Relaxed structures from a DFT study of interstitial H near the interface of Al2O3 on Al0.25Ga0.75N(0001)

They can include metastable forms and reference structures, such as a clean host or a free molecule. Learned potentials proposed many of the starting structures, and made any amorphous part.

A periodic cell (Al71Ga56H5N75O79, net moment 1 μB), relaxed in r2SCAN:
286
Lattice="11.4785 0 0 -0.4415 11.47 0 -0.3357 -0.4538 23.5157" pbc="T T T"
N 3.51 0.896 0.028
N 5.593 3.186 0.028
N 8.73 2.395 0.144
N 2.534 4.001 0.123
N 7.868 5.505 0.051
N 0.823 10.13 0.142
N 0.364 1.693 0.209
N 10.964 4.79 0.166
N 4.724 6.302 0.197
N 6.934 8.59 0.166
N 3.942 9.326 0.214
N 6.544 0.163 0.301
N 1.745 7.087 0.278
N 10.071 7.855 0.294
N 9.141 10.916 0.311
Al 5.192 1.468 0.735
Ga 2.191 2.184 0.745
Ga 7.364 3.727 0.692
Ga 10.476 2.998 0.779
Ga 4.332 4.471 0.767
Ga 1.242 5.259 0.834
Ga 9.582 6.016 0.824
Ga 6.552 6.762 0.782
Al 3.495 7.577 0.845
Al 5.667 9.833 0.837
Ga 2.604 10.641 0.801
Al 8.293 0.711 0.87
Ga 0.372 8.359 0.874
Ga 8.684 9.089 0.89
Ga 10.958 11.368 0.855
N 8.244 0.68 2.747
N 5.179 1.398 2.67
N 2.158 2.171 2.711
N 10.516 2.97 2.72
N 7.404 3.731 2.682
N 4.32 4.493 2.721
N 6.528 6.8 2.73
N 3.401 7.565 2.728
N 5.662 9.892 2.725
N 2.567 10.674 2.742
N 1.247 5.309 2.772
N 9.616 6.024 2.767
N 0.399 8.311 2.803
N 8.731 9.092 2.803
N 10.949 11.38 2.778
Al 6.506 0.182 3.334
Ga 5.644 3.199 3.324
Al 3.453 0.94 3.351
Ga 0.37 1.707 3.378
Ga 8.734 2.473 3.36
Ga 2.556 3.978 3.356
Ga 10.952 4.751 3.389
Ga 7.835 5.506 3.364
Ga 4.756 6.286 3.354
Al 1.69 7.05 3.386
Ga 10.072 7.813 3.396
Ga 6.956 8.582 3.399
Ga 3.88 9.363 3.359
Ga 0.815 10.121 3.41
Ga 9.161 10.892 3.403
N 6.523 0.176 5.234
N 3.409 0.898 5.262
N 0.315 1.726 5.329
N 8.784 2.475 5.316
N 5.648 3.215 5.28
N 2.547 3.978 5.304
N 10.928 4.707 5.346
N 7.811 5.546 5.314
N 4.797 6.316 5.309
N 1.667 7.038 5.279
N 10.035 7.842 5.34
N 3.843 9.386 5.304
N 6.991 8.563 5.35
N 0.829 10.129 5.351
N 9.17 10.837 5.351
Ga 8.283 0.68 5.928
Ga 5.182 1.43 5.904
Ga 7.416 3.733 5.92
Ga 4.323 4.508 5.894
Ga 9.607 6.027 5.924
Al 6.53 6.808 5.908
Ga 3.43 7.58 5.922
Ga 0.35 8.328 5.943
Al 8.732 9.086 5.935
Ga 5.636 9.868 5.917
Al 2.555 10.633 5.929
Ga 11.389 -0.081 5.965
Ga 2.103 2.194 5.955
Al 10.503 2.96 5.954
Ga 1.224 5.256 5.955
N 4.268 4.495 7.837
N 6.529 6.809 7.796
N 8.748 9.099 7.83
N 2.567 10.606 7.828
N -0.06 -0.05 7.924
N 8.281 0.707 7.887
N 5.163 1.445 7.856
N 2.059 2.228 7.934
N 10.494 2.904 7.864
N 7.438 3.7 7.875
N 1.25 5.225 7.931
N 9.617 6.013 7.866
N 3.428 7.623 7.874
N 0.346 8.316 7.891
N 5.581 9.876 7.865
Ga 5.627 3.236 8.44
Ga 4.753 6.299 8.412
Ga 6.956 8.618 8.438
Ga 6.502 0.19 8.504
Ga 3.399 0.919 8.508
Al 0.328 1.69 8.54
Al 8.746 2.447 8.464
Al 2.57 3.972 8.482
Ga 10.907 4.72 8.506
Ga 7.838 5.525 8.462
Ga 1.674 7.05 8.511
Ga 10.055 7.795 8.503
Al 3.853 9.376 8.472
Ga 0.806 10.096 8.534
Ga 9.191 10.887 8.496
N 4.755 6.278 10.333
N 8.772 2.464 10.352
N 5.599 3.27 10.382
N 2.646 3.981 10.399
N 7.805 5.538 10.412
N 6.925 8.696 10.375
N 3.845 9.409 10.371
N 9.207 10.886 10.443
N 6.46 0.199 10.47
N 3.372 0.882 10.482
N 0.3 1.684 10.494
N 10.868 4.696 10.483
N 1.679 7.023 10.493
N 10.053 7.763 10.452
N 0.844 10.046 10.503
Ga 7.403 3.718 10.908
Ga 1.223 5.195 10.901
Ga 6.491 6.861 10.942
Ga 5.127 1.509 11.023
Ga 2.088 2.22 11.041
Al 10.454 2.931 11.036
Al 4.375 4.563 10.981
Ga 3.479 7.592 10.971
Ga 8.736 9.109 10.977
Al 5.583 9.905 10.99
Ga 8.276 0.681 11.066
Ga 0.33 8.26 11.14
Al 2.545 10.595 11.109
Ga -0.068 -0.182 11.171
Ga 9.533 6.013 11.16
H 8.308 0.692 12.603
O 4.721 4.762 12.748
O 1.134 4.976 12.747
O 6.549 7.322 12.716
O 5.297 9.896 12.731
O 7.341 3.384 12.75
O 3.817 7.459 12.788
O 9.026 8.968 12.807
O 4.754 2.013 12.853
O 10.419 2.974 12.872
O 2.564 10.782 12.91
O 1.895 2.396 12.979
O 8.98 6.121 12.996
O -0.269 10.724 12.986
O 0.209 7.888 13.055
Al 8.104 7.655 13.527
Al 5.69 3.399 13.605
Al 0.556 3.49 13.634
Al 8.772 2.876 13.735
Al 5.267 8.279 13.678
Al 3.95 6.011 13.812
Al 0.834 6.388 13.782
Al 4.14 10.732 13.836
Al 10.53 9.206 13.911
Al 3.341 2.148 13.979
Al 1.123 11.149 14.172
O 8.685 1.321 14.632
O -0.371 5.498 14.685
O 2.378 6.163 14.7
O 6.894 8.584 14.712
O 5.537 0.39 14.822
O 4.137 3.539 14.834
Al 9.325 5.74 14.763
O 5.069 6.763 14.914
O 4.182 9.296 14.868
O 3.094 0.678 14.996
O 0.43 0.83 15.018
O 9.026 3.995 15.035
O 9.49 7.632 14.97
O 6.672 2.931 15.08
O 0.707 9.664 15.139
O 9.434 10.211 15.082
Al 10.159 0.456 15.228
Al 7.026 1.117 15.427
O 0.825 3.38 15.379
O 7.512 5.885 15.559
Al 7.929 9.593 15.769
Al 6.45 7.261 15.993
Al 7.494 4.155 16.158
Al -0.132 4.765 16.344
Al 4.496 0.742 16.351
O 7.245 11.055 16.391
Al 0.546 1.932 16.525
Al 2.346 6.31 16.478
Al 4.379 3.847 16.574
Al 3.965 9.021 16.557
O 10.322 1.226 16.784
Al 9.47 7.507 16.838
O 2.447 8.082 16.774
Al 0.915 9.09 16.773
O 9.752 5.745 16.852
O 7.86 8.257 16.941
O 6.125 1.36 17.04
O 3.802 2.262 17.111
O 0.786 6.033 17.08
O 5.954 4.403 17.226
O 5.242 7.939 17.223
O 3.33 5.101 17.307
O 10.703 8.726 17.272
O 3.927 10.653 17.306
O -0.238 3.38 17.518
O 8.495 3.676 17.622
Al 7.145 0.314 17.922
Al 9.617 2.36 17.919
O 1.501 1.328 17.971
O 1.5 9.807 18.363
Al 9.059 5.189 18.516
O 8.485 1.1 18.647
Al 3.251 2.234 18.784
O 9.195 7.096 18.845
Al 10.316 9.264 18.941
Al 5.912 4.527 19.041
Al 5.06 7.595 18.957
Al 1.538 -0.054 19.102
O 5.894 10.728 19.092
O 2.096 3.582 19.191
H 8.314 7.337 19.19
O 8.701 10.011 19.2
Al 4.075 10.581 19.218
O -0.613 10.939 19.217
Al 0.274 3.369 19.3
Al 3.043 5.145 19.258
O 4.72 5.92 19.315
O 3.724 8.744 19.286
O 10.673 4.905 19.371
O 3.382 0.53 19.451
O 10.548 2.078 19.473
O 4.745 3.229 19.509
O 1.869 6.515 19.46
Al 1.91 8.352 19.477
Al 9.849 0.409 19.566
O 7.546 5.055 19.58
O 0.041 8.162 19.665
Al 7.112 9.647 19.723
Al 0.076 6.402 19.755
O 6.549 8.02 19.755
O 1.573 -0.253 21.058
O 6.722 2.018 21.188
O 0.549 3.563 21.19
O 3.105 4.983 21.183
O 3.964 10.539 21.181
O 9.301 0.52 21.283
O 1.938 8.666 21.292
O 3.42 2.205 21.43
Al 5.232 2.868 21.446
O 5.818 4.678 21.43
O 8.972 3.758 21.472
Al 7.615 5.035 21.519
O 10.876 6.222 21.454
O 4.827 7.573 21.549
O 7.29 9.66 21.484
Al 3.198 0.404 21.583
O 8.073 6.853 21.559
O 10.149 9.207 21.562
Al 8.336 2.034 21.77
Al 2.243 3.544 21.765
Al 10.608 4.425 21.817
Al 6.652 7.988 21.761
Al 0.509 9.68 21.788
Al 4.495 5.814 21.853
Al 3.623 8.917 21.86
Al 9.708 7.444 21.983
Al 8.807 10.383 22.014
H 0.018 1.209 22.703
H 6.23 -0.297 22.79
H 1.359 6.642 22.773

A periodic cell (Al71Ga56H5N75O79, charge +1), relaxed in HSE06:
286
Lattice="11.4785 0 0 -0.4415 11.47 0 -0.3357 -0.4538 23.5157" pbc="T T T"
N 3.483 0.892 0.013
N 5.575 3.194 0.038
N 2.522 4.004 0.114
N 10.929 4.799 0.109
N 0.793 10.095 0.064
N 0.346 1.687 0.202
N 8.711 2.406 0.153
N 7.83 5.493 0.238
N 4.714 6.296 0.201
N 6.916 8.591 0.207
N 6.528 0.169 0.317
N 1.725 7.083 0.28
N 10.028 7.841 0.337
N 3.943 9.332 0.251
N 9.102 10.921 0.322
Al 5.162 1.465 0.729
Ga 2.173 2.183 0.728
Ga 10.469 3.007 0.762
Ga 7.327 3.681 0.765
Ga 4.309 4.468 0.773
Ga 1.213 5.255 0.804
Al 3.475 7.578 0.849
Ga 2.559 10.629 0.762
Ga 10.947 11.344 0.811
Al 8.276 0.717 0.886
Ga 9.602 6.011 0.88
Ga 6.501 6.79 0.855
Ga 0.351 8.36 0.861
Ga 8.665 9.101 0.92
Al 5.653 9.846 0.872
N 5.162 1.399 2.671
N 2.145 2.172 2.699
N 10.505 2.973 2.71
N 7.386 3.718 2.728
N 4.307 4.495 2.729
N 3.389 7.562 2.734
N 2.544 10.671 2.718
N 10.939 11.373 2.75
N 8.234 0.684 2.761
N 1.229 5.303 2.755
N 9.611 6.017 2.805
N 6.507 6.807 2.779
N 0.384 8.31 2.796
N 8.717 9.092 2.828
N 5.652 9.895 2.752
Al 6.493 0.188 3.345
Al 3.434 0.933 3.339
Ga 5.619 3.192 3.343
Ga 2.54 3.978 3.349
Ga 0.358 1.699 3.359
Ga 8.732 2.469 3.376
Ga 10.95 4.742 3.404
Ga 7.823 5.503 3.383
Ga 4.733 6.285 3.376
Al 1.673 7.046 3.379
Ga 10.065 7.816 3.409
Ga 6.944 8.592 3.43
Ga 3.858 9.369 3.353
Ga 0.802 10.12 3.402
Ga 9.157 10.893 3.404
N 6.517 0.181 5.243
N 3.4 0.898 5.253
N 0.308 1.722 5.313
N 8.78 2.475 5.325
N 5.636 3.215 5.291
N 2.539 3.978 5.298
N 7.806 5.544 5.327
N 4.786 6.315 5.323
N 1.659 7.036 5.275
N 10.032 7.841 5.349
N 3.835 9.388 5.3
N 0.821 10.129 5.343
N 10.925 4.705 5.353
N 6.984 8.567 5.37
N 9.168 10.841 5.351
Ga 8.281 0.679 5.934
Ga 5.17 1.428 5.907
Ga 2.092 2.193 5.946
Ga 7.41 3.732 5.927
Ga 4.312 4.506 5.901
Ga 9.602 6.026 5.932
Al 6.525 6.807 5.92
Ga 3.422 7.585 5.923
Ga 0.347 8.33 5.944
Al 8.732 9.089 5.944
Ga 5.625 9.873 5.921
Al 2.547 10.633 5.926
Ga 11.386 -0.08 5.967
Al 10.502 2.956 5.957
Ga 1.221 5.255 5.958
N 4.27 4.496 7.837
N 6.533 6.808 7.804
N 8.753 9.101 7.835
N 2.566 10.608 7.824
N -0.057 -0.05 7.921
N 8.285 0.706 7.888
N 5.16 1.445 7.855
N 2.058 2.228 7.921
N 10.499 2.905 7.863
N 7.437 3.7 7.875
N 1.253 5.227 7.93
N 9.619 6.012 7.87
N 3.432 7.624 7.872
N 0.35 8.317 7.889
N 5.584 9.878 7.865
Ga 5.627 3.235 8.441
Ga 4.757 6.299 8.416
Ga 6.961 8.619 8.44
Ga 6.502 0.193 8.503
Ga 3.395 0.922 8.507
Al 0.331 1.689 8.543
Al 8.75 2.45 8.463
Al 2.573 3.969 8.479
Ga 10.909 4.718 8.507
Ga 7.841 5.523 8.47
Ga 1.68 7.054 8.509
Ga 10.059 7.794 8.507
Al 3.856 9.38 8.469
Ga 0.81 10.097 8.537
Ga 9.196 10.889 8.504
N 8.78 2.472 10.345
N 4.771 6.278 10.335
N 5.607 3.269 10.376
N 2.656 3.977 10.388
N 7.814 5.536 10.417
N 6.942 8.697 10.373
N 3.857 9.415 10.365
N 9.218 10.886 10.45
N 6.466 0.206 10.463
N 3.37 0.891 10.474
N 0.305 1.682 10.492
N 10.88 4.699 10.478
N 1.698 7.028 10.481
N 10.065 7.76 10.453
N 0.853 10.046 10.502
Ga 7.408 3.716 10.915
Ga 1.241 5.198 10.883
Ga 5.127 1.51 11.016
Al 10.461 2.932 11.04
Al 4.387 4.56 10.981
Ga 6.507 6.865 10.954
Ga 3.499 7.598 10.966
Ga 8.751 9.109 10.994
Al 5.599 9.908 10.98
Ga 8.285 0.691 11.056
Ga 2.087 2.228 11.055
Ga 0.344 8.256 11.137
Al 2.556 10.603 11.105
Ga -0.056 -0.181 11.18
Ga 9.543 6.009 11.163
H 8.326 0.729 12.597
O 7.342 3.365 12.749
O 4.746 4.756 12.748
O 1.181 4.984 12.714
O 6.611 7.342 12.721
O 5.346 9.904 12.722
O 4.747 2.007 12.838
O 3.889 7.48 12.768
O 9.08 8.962 12.817
O 10.413 2.975 12.87
O 2.6 10.794 12.903
O 1.876 2.412 12.982
O 9.011 6.108 13.004
O 0.246 7.875 13.042
O -0.234 10.733 12.991
Al 8.171 7.646 13.542
Al 5.695 3.372 13.611
Al 8.764 2.84 13.742
Al 0.526 3.557 13.655
Al 5.334 8.291 13.68
Al 4.007 6.038 13.786
Al 0.852 6.37 13.766
Al 4.177 10.731 13.818
Al 10.588 9.197 13.928
Al 3.329 2.14 13.962
Al 1.15 11.154 14.184
O 8.701 1.276 14.63
O -0.347 5.346 14.578
O 2.423 6.172 14.642
O 6.98 8.556 14.746
O 5.551 0.392 14.814
O 4.14 3.509 14.822
Al 9.348 5.695 14.777
O 5.113 6.775 14.913
O 4.255 9.304 14.853
O 3.106 0.682 14.994
O 9.611 7.602 14.971
O 0.451 0.793 15.08
O 6.693 2.898 15.075
O 9.025 3.946 15.053
O 0.771 9.649 15.117
O 9.494 10.191 15.114
Al 10.177 0.443 15.261
Al 7.05 1.078 15.429
O 0.86 3.345 15.396
O 7.537 5.849 15.548
Al 8.017 9.543 15.821
Al 6.522 7.239 15.992
Al 7.496 4.132 16.162
Al 4.519 0.745 16.342
Al -0.075 4.734 16.297
Al 2.376 6.353 16.407
O 7.277 11.002 16.398
Al 4.317 3.838 16.549
Al 4.042 9.034 16.537
Al 0.551 1.929 16.554
O 2.533 8.102 16.738
O 10.315 1.284 16.787
O 9.791 5.704 16.761
Al 1.012 9.118 16.762
O 0.768 6.129 16.871
Al 9.669 7.496 16.857
O 6.154 1.321 17.037
O 8.008 8.182 16.971
O 3.811 2.253 17.13
O 5.899 4.381 17.176
O 5.322 7.957 17.215
O 3.27 5.104 17.285
O 10.83 8.784 17.288
O 3.955 10.656 17.297
O -0.215 3.42 17.545
O 8.482 3.724 17.698
Al 7.164 0.261 17.92
Al 9.601 2.385 17.948
O 1.505 1.352 18.025
Al 9.181 5.277 18.43
O 1.566 9.812 18.364
O 8.479 1.097 18.64
Al 3.225 2.227 18.792
O 9.746 7.106 18.826
Al 5.813 4.574 18.949
Al 5.044 7.605 18.925
Al 10.3 9.23 18.95
Al 1.522 -0.081 19.11
O 5.912 10.656 19.077
O 2.095 3.601 19.219
Al 2.909 5.225 19.235
O 7.463 5.459 19.202
O 8.695 10.004 19.216
Al 4.083 10.576 19.208
O -0.636 10.943 19.18
Al 0.267 3.366 19.329
O 4.632 5.94 19.281
O 3.74 8.741 19.276
O 1.68 6.571 19.37
O 3.397 0.53 19.467
O 10.526 2.082 19.492
O 4.783 3.229 19.528
O 10.639 4.851 19.489
H 7.322 6.389 19.491
Al 1.937 8.378 19.528
Al 9.834 0.398 19.564
Al -0.183 6.586 19.694
Al 7.124 9.554 19.7
O 6.532 7.933 19.771
O 0.109 8.44 19.956
O 1.58 -0.345 21.019
O 6.693 2.002 21.206
O 0.531 3.547 21.215
O 3.075 5.029 21.168
O 3.98 10.538 21.188
O 9.257 0.521 21.288
O 2.041 8.592 21.346
O 3.403 2.209 21.419
Al 5.213 2.863 21.392
O 5.87 4.727 21.396
O 10.795 6.293 21.45
O 8.856 3.823 21.472
O 7.232 9.625 21.474
Al 3.178 0.379 21.551
O 7.987 6.776 21.627
O 4.828 7.569 21.585
O 10.003 9.18 21.632
Al 0.467 9.52 21.634
Al 2.232 3.56 21.746
Al 10.569 4.479 21.701
Al 8.298 2.029 21.775
Al 6.609 7.978 21.804
Al 7.571 5.021 21.903
Al 4.481 5.82 21.852
Al 3.661 8.933 21.902
Al 9.615 7.452 22.031
Al 8.729 10.382 22.02
H 0.005 1.212 22.699
H 6.212 -0.304 22.809
H 1.359 6.659 22.777

A periodic cell (Al71Ga56H5N75O79, charge +1), relaxed in HSE06:
286
Lattice="11.4785 0 0 -0.4415 11.47 0 -0.3357 -0.4538 23.5157" pbc="T T T"
N 3.506 0.895 0.037
N 5.591 3.186 0.045
N 2.534 3.999 0.126
N 7.866 5.503 0.066
N 0.365 1.689 0.225
N 8.733 2.395 0.158
N 10.965 4.786 0.175
N 4.723 6.3 0.207
N 6.936 8.588 0.175
N 3.94 9.326 0.219
N 0.824 10.127 0.152
N 6.543 0.161 0.312
N 1.741 7.086 0.292
N 10.07 7.851 0.306
N 9.141 10.915 0.316
Al 5.191 1.466 0.741
Ga 2.192 2.184 0.749
Ga 7.362 3.724 0.696
Ga 10.477 2.996 0.788
Ga 4.329 4.47 0.77
Ga 1.243 5.256 0.837
Ga 9.581 6.012 0.827
Ga 6.55 6.761 0.786
Al 5.666 9.831 0.842
Ga 2.605 10.64 0.804
Al 8.293 0.708 0.877
Al 3.495 7.577 0.852
Ga 0.371 8.357 0.881
Ga 8.683 9.089 0.893
Ga 10.957 11.363 0.861
N 5.178 1.397 2.677
N 2.158 2.171 2.716
N 10.517 2.969 2.728
N 7.404 3.729 2.688
N 4.319 4.492 2.726
N 6.528 6.798 2.734
N 3.402 7.564 2.735
N 5.661 9.887 2.731
N 2.566 10.672 2.745
N 8.247 0.678 2.754
N 1.247 5.305 2.777
N 9.617 6.021 2.771
N 0.398 8.31 2.809
N 8.731 9.09 2.807
N 10.949 11.377 2.783
Al 6.506 0.179 3.335
Ga 5.644 3.198 3.324
Al 3.452 0.937 3.353
Ga 0.37 1.704 3.38
Ga 8.733 2.471 3.362
Ga 2.557 3.977 3.36
Ga 10.952 4.75 3.392
Ga 7.835 5.504 3.364
Ga 4.756 6.285 3.355
Al 1.689 7.047 3.389
Ga 10.071 7.811 3.397
Ga 6.956 8.58 3.401
Ga 3.879 9.363 3.361
Ga 0.817 10.119 3.414
Ga 9.161 10.887 3.406
N 6.523 0.176 5.235
N 3.408 0.899 5.264
N 0.315 1.724 5.328
N 8.782 2.474 5.316
N 5.646 3.215 5.279
N 2.546 3.976 5.306
N 10.928 4.707 5.346
N 7.812 5.544 5.313
N 4.795 6.314 5.309
N 1.667 7.036 5.282
N 10.036 7.84 5.34
N 3.843 9.385 5.304
N 6.99 8.562 5.35
N 0.828 10.128 5.352
N 9.171 10.837 5.351
Ga 8.284 0.679 5.927
Ga 5.181 1.429 5.902
Ga 7.415 3.733 5.919
Ga 4.322 4.506 5.894
Ga 9.605 6.026 5.925
Al 6.53 6.806 5.908
Ga 3.431 7.58 5.92
Ga 0.35 8.327 5.942
Al 8.733 9.085 5.935
Ga 5.635 9.868 5.915
Al 2.555 10.632 5.928
Ga 11.39 -0.081 5.967
Ga 2.101 2.193 5.955
Al 10.503 2.959 5.952
Ga 1.224 5.253 5.955
N 4.268 4.494 7.833
N 6.529 6.807 7.794
N 8.749 9.099 7.828
N 2.566 10.605 7.826
N -0.059 -0.052 7.921
N 8.282 0.706 7.882
N 5.162 1.444 7.852
N 2.059 2.227 7.929
N 10.496 2.905 7.861
N 7.436 3.7 7.869
N 1.249 5.225 7.928
N 9.617 6.012 7.863
N 3.429 7.62 7.87
N 0.347 8.314 7.888
N 5.583 9.876 7.86
Ga 5.625 3.234 8.437
Ga 4.754 6.297 8.41
Ga 6.956 8.617 8.434
Ga 6.501 0.189 8.5
Ga 3.399 0.918 8.505
Al 0.329 1.689 8.539
Al 8.746 2.449 8.458
Al 2.57 3.971 8.48
Ga 10.905 4.719 8.502
Ga 7.838 5.523 8.459
Ga 1.675 7.05 8.508
Ga 10.056 7.794 8.499
Al 3.854 9.376 8.466
Ga 0.808 10.094 8.532
Ga 9.192 10.888 8.494
N 8.772 2.47 10.342
N 4.757 6.276 10.33
N 5.598 3.269 10.374
N 2.643 3.98 10.393
N 7.804 5.538 10.406
N 10.055 7.763 10.445
N 6.927 8.697 10.368
N 3.845 9.407 10.362
N 9.209 10.886 10.439
N 6.46 0.201 10.463
N 3.37 0.885 10.474
N 0.301 1.682 10.492
N 10.869 4.7 10.474
N 1.681 7.022 10.484
N 0.844 10.043 10.497
Ga 7.4 3.718 10.905
Ga 1.224 5.196 10.897
Ga 6.492 6.863 10.941
Ga 5.126 1.508 11.017
Ga 2.088 2.221 11.043
Al 10.454 2.933 11.03
Al 4.375 4.56 10.979
Ga 3.483 7.591 10.964
Ga 8.737 9.109 10.977
Al 5.582 9.905 10.984
Ga 8.278 0.687 11.054
Ga 0.331 8.256 11.136
Al 2.546 10.596 11.102
Ga -0.066 -0.184 11.167
Ga 9.53 6.014 11.154
H 8.319 0.717 12.595
O 7.335 3.378 12.742
O 4.715 4.755 12.749
O 1.129 4.977 12.738
O 6.56 7.332 12.709
O 5.292 9.902 12.723
O 4.752 2.006 12.841
O 3.83 7.463 12.776
O 9.039 8.963 12.801
O 10.415 2.977 12.863
O 2.565 10.783 12.902
O 1.898 2.403 12.977
O 8.987 6.124 12.988
O 0.217 7.881 13.043
O -0.26 10.723 12.979
Al 8.115 7.655 13.526
Al 5.687 3.386 13.605
Al 0.547 3.498 13.633
Al 8.764 2.87 13.731
Al 5.277 8.287 13.673
Al 3.964 6.024 13.801
Al 0.837 6.382 13.779
Al 4.136 10.735 13.835
Al 10.541 9.205 13.907
Al 3.345 2.135 13.973
Al 1.125 11.137 14.173
O 8.694 1.314 14.626
O -0.368 5.483 14.672
O 2.39 6.16 14.685
O 6.906 8.584 14.706
O 5.542 0.39 14.817
O 4.15 3.511 14.837
Al 9.328 5.736 14.758
O 5.078 6.774 14.905
O 4.193 9.299 14.865
O 3.105 0.661 14.985
O 0.44 0.815 15.03
O 9.02 3.996 15.023
O 9.494 7.625 14.967
O 6.685 2.924 15.071
O 0.704 9.647 15.133
O 9.446 10.208 15.076
Al 10.166 0.453 15.231
Al 7.035 1.109 15.421
O 0.809 3.368 15.376
O 7.516 5.886 15.567
Al 7.945 9.588 15.759
Al 6.458 7.267 15.985
Al 7.5 4.152 16.152
Al 4.509 0.733 16.347
Al -0.13 4.761 16.338
O 7.26 11.049 16.38
Al 0.546 1.929 16.529
Al 2.358 6.302 16.464
Al 4.384 3.83 16.575
Al 3.973 9.016 16.551
O 10.329 1.229 16.782
O 9.76 5.732 16.845
Al 9.468 7.492 16.836
O 2.458 8.076 16.762
Al 0.918 9.066 16.764
O 7.867 8.259 16.936
O 6.136 1.345 17.032
O 0.794 6.036 17.049
O 3.811 2.247 17.118
O 5.956 4.388 17.226
O 5.247 7.936 17.223
O 3.332 5.088 17.305
O 10.706 8.709 17.275
O 3.932 10.646 17.309
O -0.229 3.38 17.523
O 8.5 3.67 17.619
Al 7.155 0.298 17.911
Al 9.621 2.356 17.919
O 1.507 1.334 17.984
O 1.487 9.791 18.362
Al 9.059 5.174 18.513
O 8.493 1.085 18.641
Al 3.242 2.226 18.783
O 9.189 7.062 18.832
Al 10.336 9.28 18.93
Al 5.908 4.522 19.036
Al 5.06 7.594 18.955
Al 1.545 -0.061 19.102
O 5.903 10.718 19.088
O 2.098 3.578 19.212
H 8.322 7.316 19.188
O 8.717 9.999 19.229
Al 4.081 10.574 19.216
O -0.609 10.95 19.221
Al 0.274 3.368 19.303
Al 3.039 5.145 19.258
O 4.718 5.918 19.315
O 3.721 8.739 19.295
O 10.673 4.903 19.38
O 3.379 0.52 19.458
O 10.541 2.083 19.478
O 4.745 3.228 19.52
O 1.85 6.512 19.458
Al 1.905 8.346 19.484
Al 9.851 0.413 19.575
O 7.543 5.035 19.588
O 0.028 8.168 19.689
Al 7.12 9.641 19.728
Al 0.059 6.406 19.764
O 6.542 8.021 19.767
O 1.574 -0.267 21.066
O 6.722 2.029 21.211
O 0.547 3.562 21.2
O 3.102 4.988 21.19
O 3.964 10.535 21.186
O 9.299 0.521 21.293
O 1.938 8.656 21.3
O 3.422 2.199 21.441
Al 5.229 2.873 21.443
O 5.815 4.681 21.448
O 8.971 3.757 21.491
Al 7.612 5.027 21.521
O 10.864 6.22 21.463
O 7.291 9.654 21.491
Al 3.198 0.397 21.583
O 8.069 6.848 21.57
O 4.827 7.571 21.565
O 10.151 9.205 21.593
Al 8.334 2.035 21.784
Al 2.246 3.544 21.76
Al 10.607 4.423 21.821
Al 6.649 7.986 21.764
Al 0.51 9.668 21.793
Al 4.493 5.813 21.86
Al 3.623 8.915 21.86
Al 9.702 7.443 21.995
Al 8.805 10.38 22.015
H 0.017 1.207 22.722
H 6.23 -0.301 22.804
H 1.361 6.644 22.79
